1. orthorhombic intermetallic ZrIrCo (Imma), ε_biax = -1.5% in the (010) plane: PET-OMat-S (machine-learned potential) ΔE vs. the undeformed cell 8.139 meV/atom, average in-plane stress (tensile positive) -5.798 GPa
2. orthorhombic Al₄N₂AsSb (Pmm2), (100) plane strained biaxially by +2%, remaining dimensions unchanged: DFT-r2SCAN density of states within about 0.2 eV of the Fermi energy 0.186 states/eV per atom
3. tetragonal intermetallic Pd₃FePt₄ (P4/mmm): DFT-PBEsol density of states within about 0.2 eV of the Fermi energy 1.393 states/eV per atom, spin polarization near EF 0.29 %, VRH shear modulus G 77.37 GPa, Young's modulus (Voigt–Reuss–Hill average) 209.7 GPa, elastic constant C11 399.1 GPa, elastic constant C12 138.6 GPa
4. cubic C₄H₁₂Br₄FeAs (F4̄3m), at p = 1 GPa: HSE06+D3 orientationally averaged effective hole mass (harmonic average) 1.012 m_0, maximum local spin moment 3.939 μB
5. V2MoPb (Ama2): DFT (LDA) (remark: doubtful: it includes the strain energy of another functional's geometry) E_f 0.18 eV/atom
6. tetragonal intermetallic Nb₂Mo₅ (I4/mmm), uniaxial [110] strain of -1.6%: DFT-r2SCAN mean lateral strain ε_lat 0.562 %
7. monoclinic zinc molybdenum selenide (ZnMoSe₄) (P2/c): AM05 density of states within about 0.4 eV of the Fermi energy 0.509 states/eV per atom
8. MoWS₃Se, 2D form, uniaxial strain εyy = +2%, y in-plane and ⊥ shortest lattice vector: GFN1-xTB (tight binding) lowest Γ-point phonon frequency excluding acoustic modes (imaginary reported as negative) 103.2 cm-1